First-principles data

MACE-MPA-0 (machine-learned potential) gives W5AlN6 (P3m1) a shear modulus (Hill average) of 68.01 GPa, a Young's modulus (Hill average) of 183.1 GPa, an elastic constant C11 of 362.0 GPa, an elastic constant C12 of 207.1 GPa, an elastic constant C13 of 131.4 GPa and an elastic constant C33 of 220.3 GPa. hybrid DFT (HSE06) gives L12-ordered AgCu3 a shear modulus (Hill average) of 41.42 GPa, a Young's modulus (Hill average) of 110.8 GPa, an elastic constant C11 of 141.8 GPa, an elastic constant C12 of 99.38 GPa, an elastic constant C44 of 64.70 GPa and a Poisson's ratio (Hill average) of 0.337. PET-OMAD-S+D3(BJ) (machine-learned potential) predicts that hexagonal SbSeBr (P6_3mc) has a shear modulus (Hill average) of 15.83 GPa, a Young's modulus (Hill average) of 40.64 GPa, an elastic constant C11 of 56.67 GPa, an elastic constant C12 of 25.19 GPa, an elastic constant C13 of 19.14 GPa and an elastic constant C33 of 45.04 GPa. PET-MAD-S 1.6 (machine-learned potential) gives tetragonal LiBGeS4 (I-4) a shear modulus (Hill average) of 26.54 GPa, a Young's modulus (Hill average) of 66.44 GPa, an elastic constant C11 of 76.45 GPa, an elastic constant C12 of 17.03 GPa, an elastic constant C13 of 37.32 GPa and an elastic constant C33 of 66.72 GPa.